Cs12I5S3 (P-1, No. 2) by r2SCAN+rVV10 => net moment 0.00 μB/atom
CuMg14O16Zn (Cmmm, No. 65) by r2SCAN+U (remark: the magnetic order is undecided) => net moment 0.03 μB/atom
Al6Ba5O14 (Cmc2_1, No. 36) by DFT (r2SCAN) => net moment 0.00 μB/atom
Bi2Ge3O9 (P6_3/m, No. 176) by r2SCAN+rVV10 => net moment 0.00 μB/atom
Ca4Te5Y (I4/mmm, No. 139) by r2SCAN+rVV10 => net moment 0.00 μB/atom
InS6Sc3 (R3, No. 146) by DFT (r2SCAN) => net moment 0.00 μB/atom
LiMo2O4 (Imm2, No. 44) by hybrid DFT (HSE06) => net moment 0.14 μB/atom
BeHfTe (Cmcm) by DFT (r2SCAN) => net moment 0.00 μB/atom
pyrochlore Lu2O7Ti2 by hybrid DFT (HSE06) => net moment 0.00 μB/atom
alpha-Bi2O3 (P21/c) by DFT (r2SCAN) => net moment 0.00 μB/atom
MoO6V3 (R3, No. 146) by DFT (r2SCAN) => net moment 0.00 μB/atom
BiK2Sn (P2_1/m, No. 11) by DFT (r2SCAN) => net moment 0.00 μB/atom
wurtzite-stannite Ag2HgSe4Sn by HSE06+D3 => net moment 0.00 μB/atom
AlC3Ta4 MAX phase by DFT (r2SCAN) => net moment 0.00 μB/atom
BBaBiS4 (C2/m, No. 12) by DFT (r2SCAN) => net moment 0.00 μB/atom
Al6FeIr5 (Cmmm, No. 65) by DFT (r2SCAN) => net moment 0.00 μB/atom
ScTiO (Imma) by DFT (r2SCAN) (remark: the magnetic order is undecided) => net moment 0.08 μB/atom
GeIn2Te6 (C2/c, No. 15) by r2SCAN+rVV10 => net moment 0.00 μB/atom
FeGeMg (P4/nmm, No. 129) by r2SCAN+rVV10 (remark: the magnetic order is undecided) => net moment 0.83 μB/atom
ClMoO4Sm (C2/m, No. 12) by hybrid DFT (HSE06) (remark: 4f moments left out) => net moment 0.00 μB/atom
O13Se4Ta2 (Pc, No. 7) by r2SCAN+rVV10 => net moment 0.00 μB/atom
SrMgCl4 (I41/a) by DFT (r2SCAN) => net moment 0.00 μB/atom
YRh4Ga3 (R-3m) by DFT (r2SCAN) => net moment 0.00 μB/atom
NaScSi2O6 (C2/c) by DFT (r2SCAN) => net moment 0.00 μB/atom
As2Li3Sc (P-3m1, No. 164) by DFT (r2SCAN) => net moment 0.00 μB/atom
BRh6Sc2 (Fm-3m, No. 225) by DFT (r2SCAN) => net moment 0.00 μB/atom
As2AuSm (Pnma, No. 62) by DFT (r2SCAN) (remark: 4f moments left out) => net moment 0.00 μB/atom
AlAuTe2 (Ibam, No. 72) by r2SCAN+rVV10 => net moment 0.00 μB/atom
BaCdS2 (Pnma, No. 62) by DFT (r2SCAN) => net moment 0.00 μB/atom
CdCsP (P6_3/mmc, No. 194) by hybrid DFT (HSE06) => net moment 0.00 μB/atom
ω-B2W by DFT (r2SCAN) => net moment 0.00 μB/atom
2H-NbSe2 (P6_3/mmc, No. 194) by rev-vdW-DF2 => net moment 0.00 μB/atom